Simulation summary

| Formula | Symmetry | Case | Theory | Lattice strain perpendicular to the (0001) planes [%] |
|---|---|---|---|---|
| InB₇P₆As₂ | #156 | biaxially strained by -0.8% in the (0001) plane | r2SCAN+D3(BJ) | 0.108 |
| La6IrO12 | R-3 | +3% biaxial strain in the (0001) plane | r2SCAN meta-GGA | -2.373 |
| GaAl2As3 | P3m1 | +1.2% biaxial strain in the (0001) plane | HSE06 hybrid DFT | -0.581 |
| Mo₂SSe₃ | #156 | biaxially strained by +3% in the (0001) plane | r2SCAN+D3(BJ) | -1.192 |
| Fe₂Co₃Ga | #164 | biaxially strained by +2% in the (0001) plane | DFT (PBEsol) | -1.007 |
| NbVRu₃Si₂ | #160 | biaxially strained by +3% in the (0001) plane | r2SCAN meta-GGA | -2.282 |
| Ti7Mo6 | R-3m | -0.75% biaxial strain in the (0001) plane | r2SCAN meta-GGA | 0.758 |
| Hf3SSeTe4 | P3m1 | +1.6% biaxial strain in the (0001) plane | r2SCAN+D3(BJ) | -0.811 |
| Ga4Al2N3AsP2 | R3 | +2.4% biaxial strain in the (0001) plane | r2SCAN meta-GGA | -1.077 |
| Zr₂TiS₂Se₄ | #156 | biaxially strained by -2% in the (0001) plane | r2SCAN+D3(BJ) | 0.941 |
| Sc₉Al₃N₂ | #164 | biaxially strained by +1.5% in the (0001) plane | r2SCAN meta-GGA | -0.592 |
| Pd2Pb | P63/mmc | -2% biaxial strain in the (0001) plane | r2SCAN meta-GGA | 1.887 |